Simulation summary

According to DFT (PBE), MnRuGe2Si2 (Cmce) has an atomic volume of 15 A^3/atom. At the GFN1-xTB (tight binding) level, ordered Sn0.1Ge0.9 (Imm2) (+1.5% uniaxial strain along [100]) shows a N(E) within ~0.2 eV of E_F of 0.035 states/eV per atom, an elastic strain energy of 1.421 meV/atom and a stress along the uniaxial loading direction (positive for tension) of 1.070 GPa.